Q: What does r²SCAN give for Ba2Rh5Ge4 (space group Fmmm, No. 69)?
A: The PDOS(EF) of barium 5d orbitals per eV per atom of Ba is 0.36, the PDOS(EF) of rhodium 4d orbitals per eV per atom of Rh is 0.51, the PDOS(EF) of germanium 4s orbitals per eV per atom of Ge is 0.064 and the PDOS(EF) of germanium 4p orbitals per eV per atom of Ge is 0.42.

Task: estimate the r2SCAN+rVV10 shifted to the HSE06 gap result for Cs4HSeBr (space group I4mm, No. 107).
Answer: long-wavelength index of refraction 1.83, optical permittivity ε_opt 3.34, RI at 589 nm 1.90, optical anisotropy Δn in the long-wavelength limit 0.004, double refraction for 589 nm light 0.009 and Abbe value 13

Q: What does r²SCAN give for ordered Y3PTe0.5Se1.5 (space group C2/m, No. 12)?
A: The occupied Te 5p band center relative to the Fermi level is -4.52 eV, the electron occupation of the 4p subshell per selenium atom is 4.7 and the occupied Se 4p band center relative to the Fermi level is -4.88 eV.

Q: What does r2SCAN+rVV10 give for CeCl3F (space group C2/m, No. 12)?
A: The computed band-gap energy is 1.09 eV.